DFT results

crystal & space group & theory & average electron effective mass [m_e] \\
\hline
rhombohedral CaFGe & R$\bar{3}$m, #166 & r2SCAN meta-GGA & 0.31 \\
triclinic C$_{18}$H$_{11}$IN$_{2}$O & P$\bar{1}$, #2 & r²SCAN+rVV10 & 11.00 \\
triclinic I$_{3}$Mn$_{3}$O$_{9}$Sb$_{5}$ & P$\bar{1}$, #2 & r²SCAN+U+rVV10 & 1.60 \\
Tl5CrBr8 & Cmmm & r²SCAN+U+rVV10 & 35.00 \\
C11H10ClN3O & P-1 & r²SCAN+rVV10 & 5.40 \\
trigonal AsKNaRb & P$\bar{3}$m1, #164 & r²SCAN+rVV10 & 0.16 \\
Li3YPu2Te6 & C2/m & r²SCAN+rVV10 & 21.00 \\
triclinic F$_{7}$PbSb & P$\bar{1}$, #2 & r²SCAN+rVV10 & 1.10 \\
triclinic C$_{14}$H$_{16}$N$_{4}$O$_{3}$ & P$\bar{1}$, #2 & r²SCAN+rVV10 & 5.80 \\
monoclinic C$_{4}$H$_{4}$ClN$_{3}$ & P2$_{1}$/c, #14 & r²SCAN+rVV10 & 4.60 \\
monoclinic CrCsS$_{4}$Sn & Pm, #6 & r²SCAN+rVV10 & 0.70 \\
orthorhombic Rb$_{3}$S$_{4}$Ta & Pnma, #62 & r²SCAN+rVV10 & 2.50 \\
monoclinic BiHNa$_{4}$ & C2/m, #12 & r²SCAN+rVV10 & 0.42 \\
LaAsO3 & R3m & r2SCAN meta-GGA & 1.10 \\
Fr2AgBi & Cmcm & r²SCAN+rVV10 & 0.17 \\
Rb2In3 & I4/mmm & r2SCAN meta-GGA & 0.12 \\
monoclinic Cu$_{2}$IrLi$_{2}$O$_{6}$ & C2/m, #12 & r2SCAN meta-GGA & 3.70 \\
monoclinic CaCl$_{8}$Na$_{2}$Os & P2/m, #10 & r²SCAN+rVV10 & 45.00 \\
cubic Cl$_{8}$Pb$_{3}$Ra & Pm$\bar{3}$m, #221 & r²SCAN+rVV10 & 0.47 \\
monoclinic Cl$_{8}$Pb$_{2}$TlY & P2/m, #10 & r²SCAN+rVV10 & 0.90 \\
triclinic Br$_{8}$CsSn$_{2}$V & P$\bar{1}$, #2 & r²SCAN+U+rVV10 & 5.80 \\
delafossite CuGaO2 & R-3m & r2SCAN meta-GGA & 0.50 \\
monoclinic Cs$_{2}$NaSe$_{2}$ & C2/m, #12 & r²SCAN+rVV10 & 0.99 \\
orthorhombic Cu$_{2}$O$_{5}$Sc$_{2}$ & Pna2$_{1}$, #33 & r2SCAN meta-GGA & 9.00 \\
orthorhombic CaCd$_{3}$O$_{4}$ & Cmmm, #65 & r2SCAN meta-GGA & 0.21 \\
monoclinic dicalcium magnesium disilicate & P2$_{1}$/c, #14 & r2SCAN meta-GGA & 0.48 \\
cubic ordered Mg$_{0.75}$Zn$_{0.25}$O & P$\bar{4}$3m, #215 & r2SCAN meta-GGA & 0.34 \\
orthorhombic K$_{5}$AsS$_{4}$Br$_{2}$ & Amm2, orthorhombic & r²SCAN+rVV10 & 1.90 \\
Cs2Na2NpS4 & C2/m & r²SCAN+rVV10 & 8.40 \\
FrNa2AsS4 & I-42m & r²SCAN+rVV10 & 0.90 \\
monoclinic C$_{7}$H$_{13}$CoN$_{6}$ & P2$_{1}$/m, #11 & r²SCAN+rVV10 & 7.50 \\
tetragonal Ag$_{2}$Br$_{4}$Cu & I$\bar{4}$2m, #121 & r²SCAN+rVV10 & 9.80 \\